{"compound": "AlCl₇Se", "space_group": "P1", "method": "r²SCAN+rVV10", "B/G ratio": 1.65, "longitudinal speed of sound [km s⁻¹]": 3.06, "transverse acoustic velocity [km s⁻¹]": 1.77, "average elastic wave velocity vm [km s⁻¹]": 1.96, "Debye temperature [K]": 196, "amorphous limit of the lattice thermal conductivity [W/m·K]": 0.41}